{"compound": "Co monomer on a monolayer of Pd strained pseudomorphically to Mo(110)", "method": "r2SCAN+rVV10", "remark": "not checked against measurements; the added element's arrangement is assumed", "hopping diffusion barrier in the easiest direction [eV]": 0.364}
{"compound": "gaseous CoF2(NH2)⁺", "system": "sextet, cation of: amidodifluorocobalt", "method": "ωB97X-D3(BJ)", "remark": "a ground state's spin is unsure", "Hirshfeld charge on the Co atom [e]": 0.89, "Hirshfeld charge on each F atom [e]": -0.15, "Hirshfeld charge on the amido ligand [e]": 0.42, "Hirshfeld spin population on the Co atom": 3.22, "Hirshfeld spin population on each F atom": 0.36, "Hirshfeld spin population on the amido ligand": 1.06}
{"compound": "(010)-oriented β-Ga2O3 with a hydroxylated surface (terminal OH: 5.8 × 10¹⁴ cm⁻², bridging OH: 5.8 × 10¹⁴ cm⁻²)", "system": "Mo atom (in ClMoO2; bonded to 2 O and Cl, and to 3 O of the surface) of the adsorbed product of the step O-H* + MoO2Cl2 → O-MoO2Cl* + HCl, θ = 0.73 nm⁻²", "method": "HSE06 ΔSCF on r2SCAN+rVV10 geometries", "remark": "its lab check passed, but had no case like this; its calibration, in a metal, may not carry over; the product may have lower forms; less sure, as electrons probably drifted into a level that the hole pulls down; functionals disagree widely; less sure for a transition metal in a compound", "core-level Mo 3d5/2 binding energy (from the vacuum level of the adsorbate-free surface, calibrated to one measured line) [eV]": 238.73}
{"compound": "the gas-phase dissociation Ni(MeCp)H⁻ → NiH⁻ + MeCp", "method": "ωB97M-V//ωB97X-D3(BJ)", "remark": "not checked against measurements; the double hybrid and the other functionals disagree; a ground state's spin is unsure", "dissociation energy at 0 K [eV]": 3.52}
{"compound": "first transition state in the aqueous cleavage of the Si-N bond of Si(OH)2-NH in the ring Si(OH)2NH(SiH2NH) (a cluster model of silicon nitride) by HF with H3O⁺", "system": "3 further explicit waters, etchant at 1 mol/L, its parts already together, associative path; at this point: Si-F forms and 2 H transfers", "method": "B3LYP-D4/C-PCM", "Si-N distance (bond to the leaving group) [Å]": 1.907, "magnitude of the imaginary frequency [cm-1]": 111, "Si-F distance (forming bond) [Å]": 2.338, "angle between the forming bond and the bond to the leaving group [degrees]": 164}
{"compound": "Zn at the Σ3 (112) symmetric tilt boundary with a [1-10] tilt axis in fcc copper", "system": "dopant on Cu site, 3.19 dopant atoms/nm²", "method": "r²SCAN", "shortest Zn-Cu distance [Å]": 2.52, "Bader charge of the Zn solute [e]": 0.26, "expansion normal to the boundary, relative to the clean one [Å]": 0.05}
{"compound": "tantalum disilicide", "space_group": "P6222", "system": "vacancies created by randomly removing Si atoms, 5% of Si sites, equivalent to 3.2 per 100 total lattice sites", "method": "LDA on PBEsol geometries", "density of states at the Fermi level [states/(eV atom)]": 0.31}
{"compound": "amorphous WO3 surface bearing 4.1 OH groups per square nanometer, a model of the native oxide on W metal", "system": "reaction O-H* + Ru(EtCp)2 → O-Ru(EtCp)* + EtCpH (Ru(EtCp)2 = bis(ethylcyclopentadienyl)ruthenium) at a full inhibitor layer of bis(dimethylamino)dimethylsilane (bound by SiMe2(NMe2)2 + 2 H* → SiC4H13N* + C2H7N; 2.0 per nm²), less one molecule per cell,, lateral cell area 1.46 nm², under 10 Pa of gas", "method": "transition-state theory on rev-vdW-DF2//r2SCAN+rVV10", "remark": "not checked against measurements; from a constrained structure, not a true saddle; one patch of a glass that a learned potential made; with estimated vibrations", "Arrhenius activation energy of the reaction from the adsorbed state (250 °C) [eV]": 1.98, "log10 of the rate constant of the reaction from the adsorbed state in s⁻¹ (250 °C)": -5.9, "log10 of the reverse rate constant in s⁻¹ (250 °C)": 12.4, "log10 of the reaction probability per collision (250 °C)": -15.5}
{"compound": "wurtzite AlN co-doped with Zn (12.5% of cation sites) and Ti (12.5% of cation sites)", "system": "σ = 0, monodomain, single SQS configuration, Al36Zn6Ti6N48", "method": "r²SCAN", "remark": "the same calculation in r2SCAN+rVV10 missed its lab check", "piezoelectric constant d33 [pm/V]": 7.8, "piezoelectric constant d31 [pm/V]": -3.0, "piezoelectric constant d15 [pm/V]": -2.3, "piezoelectric constant d33,f of a clamped film (along c) [pm/V]": 5.49}
{"compound": "β-Si3N4", "space_group": "P63/m", "system": "C on N's site, charge 0, spin 1/2, on the N site with 3 Si at a mean 1.73 Å, about C3h symmetry, nucleus: N with 3 Si at 1.73 Å, 5.79 Å from the atom with the most spin, mean of 2 alike", "method": "r2SCAN on HSE06 geometries", "quadrupole coupling eQVzz/h of ¹⁴N [MHz]": -2.26, "net spin on the atom (in its Voronoi cell) [electrons]": 0.004}
{"compound": "reaction cyclo[CCHCHCHCH]* → CHCHCHCCH* on Si-terminated MnP-type RhSi(011) (axes b < a < c)", "method": "harmonic transition-state theory on r2SCAN+rVV10//rev-vdW-DF2", "remark": "the same calculation in rev-vdW-DF2 missed its lab check on barriers", "log10 of the forward rate constant in s⁻¹ (200 °C)": -2.2, "log10 of the forward rate constant in s⁻¹ (300 °C)": 0.5, "log10 of the forward rate constant in s⁻¹ (400 °C)": 2.3, "log10 of the backward rate constant in s⁻¹ (300 °C)": 5.9}
{"compound": "gaseous MoSCl2", "system": "name: dichlorosulfidomolybdenum", "method": "ωB97M-V//ωB97X-D3(BJ)", "change in the cation's energy on relaxing from the neutral's geometry [eV]": -0.27, "change in the anion's energy on relaxing from the neutral's geometry [eV]": -0.29}
{"compound": "loss of one H atom from adsorbed CH3CH(CH3)NCCH3 to the Ni/Si-terminated NiSi(111) surface, leaving CH3CH(CH3)NCCH2* and H*", "method": "RPBE//rev-vdW-DF2", "activation barrier from the adsorbed reactant [eV]": 1.31}
{"compound": "reaction RuCp2* → Ru(Cp)* + (Cp)* on Ru(10-11)", "method": "harmonic transition-state theory on RPBE//rev-vdW-DF2", "remark": "the saddle is mainly another motion than the bond's breaking; the reactant is unbound in this method, so this means little", "log10 of the forward rate constant in s⁻¹ (200 °C)": 0.3, "log10 of the forward rate constant in s⁻¹ (300 °C)": 2.5, "log10 of the forward rate constant in s⁻¹ (400 °C)": 4.0}
{"compound": "gallium(III) nitride", "space_group": "P63mc", "system": "I1-type BSF on (0001), 2% in-plane biaxial tension (strain)", "method": "HSE06 on r2SCAN geometries", "remark": "not checked against measurements", "fault energy [mJ/m²]": 41.8}
{"compound": "zinc-blende gallium(III) arsenide", "system": "As-site B, lowest-energy structure taken separately for each charge", "method": "DD-r2SCAN", "relaxation volume (charge 0) [Å³]": -18.1, "slope of the formation energy with tensile biaxial strain in the (001) plane (charge 0) [meV/%]": 97, "slope of the formation energy with tensile strain under uniaxial stress along [110] (charge 0, minimum over orientations) [meV/%]": 6, "slope of the formation energy with tensile strain under uniaxial stress along [110] (charge 0, maximum over orientations) [meV/%]": 89}